First-principles data

| Compound | Symmetry | Theory | Remark | Bulk elastic modulus [GPa] |
|---|---|---|---|---|
| orthorhombic V1 W3 | #63 | GGA-PBEsol | - | 292 |
| tetragonal Co2 Ni1 Ta1 | #123 | GGA-PBEsol | - | 261 |
| rhombohedral In2 Se4 Zn1 | #160 | SevenNet-l3i5+D3(BJ) (machine-learned potential) | - | 41 |
| cubic Ba2 Fe1 Lu1 O6 | #225 | GGA-PBEsol | not the ground state | 155 |
| orthorhombic ordered Sn$_{0.75}$Si$_{0.25}$O$_2$ | #71 | rigid-ion Morse (force field) | - | 226 |
| MgTiCuZn | F-43m | GGA-PBEsol | - | 103 |
| AlIn3P3Sb | Pm | PET-OMat-S (machine-learned potential) | - | 55 |
| tetragonal Ba1 Pd1 Te2 | #119 | GGA-PBEsol | - | 56 |
| Cd4SSe2Te | Amm2 | DFT-LDA | - | 54 |
| hexagonal Cu1 La1 Sn1 | #186 | r²SCAN | doubtful: this method may have relaxed the cell to another structure than the given one | 71 |
| cubic As1 Pd1 Sc1 | #216 | DFT-LDA | - | 130 |
| tetragonal C1 S3 Y4 | #139 | GGA-PBEsol | - | 105 |
| monoclinic Ag2 Cd1 S3 Se1 Sn1 | #8 | GGA-PBEsol | - | 59 |
| cubic Fe1 Ga1 Hf1 Ir1 | #216 | MACE-MPA-0 (machine-learned potential) | - | 184 |
| TiWAl | Fmm2 | MACE-MPA-0 (machine-learned potential) | - | 160 |
| Zr2RuSi2 | Immm | GGA-PBEsol | - | 180 |
| Ba2Sr2SSe3 | Pmmm | GGA-PBEsol | - | 44 |
| Hf3Al4B2 | R32 | PET-OMat-S (machine-learned potential) | - | 132 |
| GdSiO | C2/m | MACE-MPA-0 (machine-learned potential) | - | 117 |
| hexagonal Al2 Ba1 Rh3 | #191 | SevenNet-0 (machine-learned potential) | - | 109 |
| tetragonal Ga1 Pt2 Zn1 | #139 | PET-OMat-S (machine-learned potential) | - | 173 |
| tetragonal Al1 Fe1 Mn1 | #129 | PET-OMat-S (machine-learned potential) | - | 165 |
| tetragonal Co3 Mo1 Ru3 Ti1 | #115 | SevenNet-0 (machine-learned potential) | - | 223 |
| trigonal Ta3 Ti1 W2 | #156 | PET-MAD-S 1.6 (machine-learned potential) | - | 164 |